formula	symmetry	system	method	remark	result
VPt5	Cmmm	on the lattice of TiPt5	MS-B86bl	-	density of states within about 0.2 eV of the Fermi level 1.103 states/eV per atom; spin polarisation near the Fermi level 26.54 %; largest spin moment on one atom 1.323 μB
MgSrC₂O₆	R3̄, no. 148	-	r2SCAN+D4	-	lowest optical phonon at the zone centre (negative if imaginary) 86.78 cm⁻¹; mean electronic relative permittivity 2.622; long-wavelength refractive index (mean over directions) 1.619; birefringence (extraordinary less ordinary index) -0.167
Rh2In2Sn	P-3m1	-1.5% biaxial strain in the (0001) plane	HSEsol	-	volume 18.1 Å³/atom
In₃P₂As	P3m1, no. 156	-	PBEsol	-	volume 26.3 Å³/atom
Au₂LaRbBr₆	R3, no. 146	-	r2SCAN	-	computed smallest direct gap 0.464 eV
SnTiBa₂O₆	Fm3̄m, no. 225	-	LDA	-	computed band gap 3.13 eV
Al₂MgSe₄	I4̄2m, no. 121	+1.5% biaxial strain in the (001) plane	r2SCAN+D3(BJ)	without LO-TO splitting	highest zone-center phonon frequency 411 cm-1
Nb₂CaO₆	C2/m, no. 12	-1% biaxial strain in the (001) plane	r2SCAN+D3(BJ)-ATM	-	computed smallest direct gap 4.235 eV